At the r²SCAN level, Ga5O7(OH) [P6_3mc, #186] shows a mean Ga Bader volume of 7.3 Å^3, a mean O Bader volume of 11.9 Å^3 and a mean H Bader volume of 1.6 Å^3.